* non-crystalline InGaZnO₄, Zn atom (bonded to 4 O; 3.17 Å from the defect) at interstitial H (charge -1; as a hydroxyl; nearest metals Zn at 2.3 Å, Zn at 2.5 Å, Ga at 2.6 Å, Zn at 2.6 Å and Ga at 2.7 Å): r2SCAN (remark: such values missed their lab check; a learned potential made the glass; metals trap two of the electrons, and in HSE06 such forms are almost never as stable as charge +1) quadrupole coupling C_Q of ⁶⁷Zn 21.8 MHz, field-gradient asymmetry η 0.58